First-principles data

crystal, case, theory, remark, ¹⁷O quadrupolar coupling constant C_Q [MHz], quadrupole asymmetry parameter η
non-crystalline InGaZnO4, "O atom (bonded to 2 In, 1 Ga and 1 Zn; 2.97 Å from the defect) at an O vacancy holding two H (charge 0; as one H on metal and a hydroxyl; the missing O was bonded to 3 In; nearest metals In at 2.0 Å, In at 2.1 Å, In at 2.3 Å, Zn at 3.0 Å and Zn at 3.2 Å)", r²SCAN, such values missed their lab check; a learned potential made the glass; it may ionize in a larger cell; includes a lasting rearrangement of the glass, -1.78, 0.21